Simulation summary

When InAlAsSb (Pm) is calculated with revPBE+D3(BJ), the ΔHf is -0.09 eV atom⁻¹. When strontium zirconium titanium oxide (Sr2ZrTiO6) (P4/mmm) is calculated with DFT (PBE) (remark: doubtful: it includes the strain energy of another functional's geometry), the ΔHf is -3.17 eV atom⁻¹. We ran AM05 on Mg3ZnSSeTe2 (Pm) and found that its ΔHf is -0.85 eV atom⁻¹. We ran DFT (PBE) on zirconium niobium carbide (Zr2NbC3) (Immm) and found that its ΔHf is -0.84 eV atom⁻¹. When Bi4S3Te3 (Cm) is calculated with PET-MAD-S 1.6+D3(BJ) (machine-learned potential), the ΔHf is -0.37 eV atom⁻¹. We ran DFT (PBEsol) on intermetallic La2LiAg3 (R-3m) and found that its ΔHf is -0.15 eV atom⁻¹. We ran DFT (PBEsol) on intermetallic NbRu2Al (P4/mmm) (remark: doubtful: it includes the strain energy of another functional's geometry) and found that its ΔHf is -0.56 eV atom⁻¹. When intermetallic HfZr3 (P6_3/mmc) is calculated with DFT (PBE) (remark: doubtful: it includes the strain energy of another functional's geometry), the ΔHf is -0.01 eV atom⁻¹. When Rb2In2Br3F3 (R3m) is calculated with DFT (LDA), the ΔHf is -2.02 eV atom⁻¹. We ran SevenNet-l3i5 (machine-learned potential) on GaAl2Bi3 (Imm2) and found that its ΔHf is 0.06 eV atom⁻¹. When LaYH6O6 (P-6) is calculated with MACE-MPA-0 (machine-learned potential), the ΔHf is -2.10 eV atom⁻¹. When a two-dimensional structure of hafnium tin sulfide (Hf2SnS6) (C2/m) (1 layer) is calculated with DFT (r2SCAN) (remark: doubtful: it includes the strain energy of another functional's geometry), the ΔHf is -1.35 eV atom⁻¹. We ran WC on lithium bismuth antimonide (Li9Bi2Sb) (Immm) (remark: doubtful: it includes the strain energy of another functional's geometry) and found that its ΔHf is -0.60 eV atom⁻¹. We ran DFT (PBEsol) on a two-dimensional structure of Mo2SSe3 (Pmn2_1) (1 layer) (remark: doubtful: it includes the strain energy of another functional's geometry) and found that its ΔHf is -0.75 eV atom⁻¹. When Nb3CN2 (Immm) is calculated with DFT (PBE), the ΔHf is -0.90 eV atom⁻¹. We ran DFT (PBEsol) on Ag3AsO4 (P-43n) and found that its ΔHf is -0.60 eV atom⁻¹. Experiment gives it a formation enthalpy of -634.3 kJ/mol (298 K). We ran PET-MAD-S 1.6 (machine-learned potential) on Al3PAs2 (Cc) and found that its ΔHf is -0.65 eV atom⁻¹. We ran MS2 on HfSnSi2O8 (I-4m2) (remark: doubtful: it includes the strain energy of another functional's geometry) and found that its ΔHf is -2.63 eV atom⁻¹. We ran PBE+D3(BJ) on GaAlSbAs (Pm) and found that its ΔHf is -0.21 eV atom⁻¹. We ran DFT (PBEsol) on BaGa4Sn (P3m1) and found that its ΔHf is -0.31 eV atom⁻¹. We ran DFT (r2SCAN) on nickel iridium silicide (NiIrSi2) (Pmn2_1) and found that its ΔHf is -0.64 eV atom⁻¹. When potassium palladium bromide (K2PdBr4) (P4/mmm) is calculated with PET-OMAD-S (machine-learned potential), the ΔHf is -1.27 eV atom⁻¹. Experiment gives it a formation enthalpy of -938.1 kJ/mol, or -1.389 eV/atom (298 K). When cesium platinum fluoride (Cs2PtF6) (Fm-3m) is calculated with DFT (LDA), the ΔHf is -2.39 eV atom⁻¹. When ZrSnSe4 (P2/m) is calculated with DFT (r2SCAN) (remark: doubtful: it includes the strain energy of another functional's geometry), the ΔHf is -0.93 eV atom⁻¹. When intermetallic CoIr2Al3 (P-3m1) is calculated with SCAN (remark: doubtful: it includes the strain energy of another functional's geometry), the ΔHf is -1.04 eV atom⁻¹. We ran DFT (r2SCAN) on yttrium ruthenium silicide (YRu2Si2) (I4/mmm) and found that its ΔHf is -0.98 eV atom⁻¹. When a two-dimensional structure of Sb6SSe4Te4 (Cm) (1 layer) is calculated with PET-MAD-S 1.6+D3(BJ) (machine-learned potential), the ΔHf is -0.17 eV atom⁻¹. When mercury zinc telluride (Hg2ZnTe3) (Imm2) is calculated with DFT (PBE), the ΔHf is -0.28 eV atom⁻¹. When Ta3NbN4O4 (Cm) is calculated with DFT (LDA) (remark: doubtful: it includes the strain energy of another functional's geometry), the ΔHf is -2.19 eV atom⁻¹. We ran SCAN on W2MoSi3Ge3 (C2) (remark: doubtful: it includes the strain energy of another functional's geometry) and found that its ΔHf is -0.06 eV atom⁻¹. We ran SevenNet-0 (machine-learned potential) on Ge2SbAuTe5 (P3m1) and found that its ΔHf is -0.12 eV atom⁻¹. When LaYO2I2 (Imma) is calculated with SevenNet-l3i5+D3(BJ) (machine-learned potential), the ΔHf is -2.96 eV atom⁻¹.